Computed values

Task: estimate the HSE06 result for Ruddlesden-Popper Ca$_4$Ti$_3$O$_{10}$.
Answer: computed direct band gap 4.02 eV

Task: estimate the HSE06 result for κ-gallium sesquioxide.
Answer: computed direct band gap 4.28 eV and computed band gap with SOC 4.28 eV
As measured, it has a smallest direct gap of 4.9 eV (ε (κ)) and a band gap of 4.9 eV (κ).

Task: estimate the HSE06 result for K$_{16}$Na$_{16}$SnO$_3$(TeO$_3$)$_{15}$ in P3, #143.
Answer: computed direct band gap 3.97 eV and computed band gap with SOC 3.95 eV

Task: estimate the HSE06 result for monoclinic dibarium magnesium disilicate.
Answer: computed direct band gap 6.40 eV and computed band gap with SOC 6.25 eV
In the lab, Ba2MgSi2O7 (phase not stated) shows a band gap of 7.44 eV (approximate, host of Eu-doped phosphor, photoluminescence excitation).

Task: estimate the HSE06 result for strontium dichromate (SrCr$_2$O$_7$) in P4$_2$/nmc, #137.
Answer: computed direct band gap 3.95 eV

Q: What does HSE06 give for CaBi$_2$O$_6$ in P-31m, #162?
A: The computed direct band gap is 2.83 eV.

Q: What does HSE06 give for bixbyite In2O3 in Ia-3?
A: The computed direct band gap is 2.64 eV and the computed band gap with SOC is 2.63 eV.
As measured, it has an optical gap of 3.75 eV (direct, undoped) and a band gap of 2.8 eV (cubic).

Q: What does HSE06 give for La6MoO12 in R-3?
A: The computed direct band gap is 3.75 eV and the computed band gap with SOC is 3.70 eV.